Cs$_{2}$AlP$_{3}$O$_{10}$ (P2$_{1}$/c)
functional: r²SCAN shifted to the HSE06 gap
refractive index in the long-wavelength limit: 1.56
ε$_{∞}$: 2.42
refractive index n (λ = 589 nm): 1.57
optical birefringence (λ → ∞): 0.005
refractive-index anisotropy at 589 nm: 0.005
ν$_{d}$: 81

ScInSeS (R3m)
functional: r²SCAN shifted to the HSE06 gap
refractive index in the long-wavelength limit: 3.00
ε$_{∞}$: 8.99
refractive index n (λ = 589 nm): 3.48
optical birefringence (λ → ∞): 0.105
refractive-index anisotropy at 589 nm: 0.111
direct absorption edge (α = 1 μm⁻¹): 2.55 eV

CsAgCeCl$_{6}$ (P$\bar{3}$1c)
functional: r²SCAN+rVV10 shifted to the HSE06 gap
refractive index in the long-wavelength limit: 1.79
ε$_{∞}$: 3.22
refractive index n (λ = 589 nm): 2.16
optical birefringence (λ → ∞): 0.099
refractive-index anisotropy at 589 nm: 0.484
direct absorption edge (α = 1 μm⁻¹): 2.21 eV

AgIrF$_{6}$ (R$\bar{3}$)
functional: r²SCAN shifted to the HSE06 gap
refractive index in the long-wavelength limit: 2.41
ε$_{∞}$: 5.79
refractive index n (λ = 589 nm): 2.28
optical birefringence (λ → ∞): 0.589
refractive-index anisotropy at 589 nm: 2.587
direct absorption edge (α = 1 μm⁻¹): 1.39 eV

C$_{22}$H$_{42}$ (P$\bar{1}$)
functional: r²SCAN+rVV10 shifted to the HSE06 gap
refractive index in the long-wavelength limit: 1.63
ε$_{∞}$: 2.65
refractive index n (λ = 589 nm): 1.65
optical birefringence (λ → ∞): 0.102
refractive-index anisotropy at 589 nm: 0.115
ν$_{d}$: 50

NaDyS$_{2}$ (R$\bar{3}$m)
functional: r²SCAN shifted to the HSE06 gap
refractive index in the long-wavelength limit: 2.21
ε$_{∞}$: 4.87
refractive index n (λ = 589 nm): 2.31
optical birefringence (λ → ∞): 0.113
refractive-index anisotropy at 589 nm: 0.138
ν$_{d}$: 16

IrBiP (P2$_{1}$/c)
functional: r²SCAN shifted to the HSE06 gap + spin-orbit coupling
refractive index in the long-wavelength limit: 5.13
ε$_{∞}$: 26.4
refractive index n (λ = 589 nm): 4.68
optical birefringence (λ → ∞): 0.705
refractive-index anisotropy at 589 nm: 0.698
direct absorption edge (α = 1 μm⁻¹): 0.54 eV

CsMgF3 (Pm-3m)
functional: r²SCAN shifted to the HSE06 gap
refractive index in the long-wavelength limit: 1.54
ε$_{∞}$: 2.36
refractive index n (λ = 589 nm): 1.55
ν$_{d}$: 95
direct absorption edge (α = 1 μm⁻¹): 9.10 eV
calculated energy difference ΔE (absorption onset minus band gap): 0.01 eV

CdZnO$_{2}$ (Pmn2$_{1}$)
functional: r²SCAN shifted to the HSE06 gap
refractive index in the long-wavelength limit: 2.19
ε$_{∞}$: 4.79
refractive index n (λ = 589 nm): 2.23
optical birefringence (λ → ∞): 0.057
refractive-index anisotropy at 589 nm: 0.058
direct absorption edge (α = 1 μm⁻¹): 1.48 eV

Na3YSc2Te6 (C2/m)
functional: r²SCAN shifted to the HSE06 gap + spin-orbit coupling
refractive index in the long-wavelength limit: 2.69
ε$_{∞}$: 7.25
refractive index n (λ = 589 nm): 3.28
optical birefringence (λ → ∞): 0.239
refractive-index anisotropy at 589 nm: 0.655
direct absorption edge (α = 1 μm⁻¹): 2.03 eV

beryllium telluride (BeTe) (R$\bar{3}$m)
functional: r²SCAN shifted to the HSE06 gap + spin-orbit coupling
refractive index in the long-wavelength limit: 2.58
ε$_{∞}$: 6.65
refractive index n (λ = 589 nm): 2.72
optical birefringence (λ → ∞): 0.048
refractive-index anisotropy at 589 nm: 0.064
direct absorption edge (α = 1 μm⁻¹): 3.74 eV
expt.: BeTe (F-43m): refractive index 2.65 (at 589 nm); BeTe (zinc blende, F-43m): electronic permittivity 7 (298 K, infrared reflection)

cobalt(III) fluoride (CoF$_{3}$) (P4/mbm)
functional: r²SCAN+U shifted to the HSE06 gap
refractive index in the long-wavelength limit: 1.62
ε$_{∞}$: 2.63
refractive index n (λ = 589 nm): 1.66
optical birefringence (λ → ∞): 0.051
refractive-index anisotropy at 589 nm: 0.058
ν$_{d}$: 20
expt.: CoF3 (R-3c): refractive index 1.726 (at 589 nm, along c)